Calculated properties

GeCr2SiSe6, neutral germanium on the chromium site in a sheet, 30-atom cell, from the pure elements by GGA-PBE -> defect formation energy 1.02 eV
Mg2GeSiN4 [Pc], neutral silicon-site vacancy, 32-atom cell, from the pure elements by SevenNet-l3i5 (machine-learned potential) -> defect formation energy 11.35 eV
InGa4As5 [Cm], neutral arsenic-site vacancy (site 2 of 5), 30-atom cell, from the pure elements by MACE-MPA-0 (machine-learned potential) -> defect formation energy 2.76 eV
Pb2CdS2Se [P3m1], neutral sulfur-site vacancy (next to 6 Pb), 24-atom cell, from the pure elements by GGA-PBE (remark: doubtful: it includes the strain energy of another functional's geometry) -> defect formation energy 1.89 eV
NbRuCuAl [Pmmm], neutral ruthenium-site vacancy, 32-atom cell, from the pure elements by BLYP (remark: doubtful: it includes the strain energy of another functional's geometry) -> defect formation energy 1.00 eV
IrNi3Si4 [Pm], neutral silicon on the iridium site, 32-atom cell, from the pure elements by PET-OMAD-S (machine-learned potential) -> defect formation energy 2.44 eV
TaS2, neutral sulfur-site vacancy in a sheet, 36-atom cell, Ta-rich by GGA-PBEsol -> defect formation energy 0.45 eV
Na2MnCoAs2 [P-4m2], neutral Mn vacancy, 24-atom cell, from the pure elements by MACE-MPA-0 (machine-learned potential) -> defect formation energy 0.81 eV
Pb3S2Se [P-3m1], neutral sulfur-site vacancy (site 2 of 2), 36-atom cell, from the pure elements by GGA-PBE (remark: doubtful: it includes the strain energy of another functional's geometry) -> defect formation energy 1.81 eV
GaAlPAs [Pmm2], neutral arsenic-site vacancy, 32-atom cell, from the pure elements by MACE-MPA-0 (machine-learned potential) -> defect formation energy 2.96 eV
Ti3Co3Ge2Si [P3], neutral germanium-site vacancy (next to 3 Co and 6 Ti), 27-atom cell, from the pure elements by GGA-PBEsol -> defect formation energy 3.21 eV
MgZnO2 [P3m1], neutral oxygen-site vacancy (next to 1 Mg and 3 Zn), under -4.5% of biaxial strain in the (0001) plane, 36-atom cell, from the pure elements by PBE+D3 (remark: doubtful: it includes the strain energy of another functional's geometry) -> defect formation energy 3.92 eV